DFT results

Q: What does LAK on r2SCAN geometries give for an In atom (neighbours O at 2.11, 2.12, 2.13 and 2.27 Å; nearest metal Zn at 3.04 Å; 2.05 Å from the defect) with the most spin in its sphere at an O vacancy (charge +1; the missing O was bonded to 1 In and 3 Zn; nearest metals Zn at 2.0 Å, In at 2.1 Å, Zn at 2.2 Å, Zn at 2.5 Å and Zn at 3.4 Å) in am-InGaZnO4 (remark: a learned potential made the glass; it may ionize in a larger cell; this form is never the stable one in HSE06)?
A: The spin-up minus spin-down s-electron count in the atomic PAW sphere is 0.096 electrons, the atomic p spin population (PAW sphere) is 0.058 electrons and the d component of the site-projected spin magnetisation (PAW sphere) is 0.005 electrons.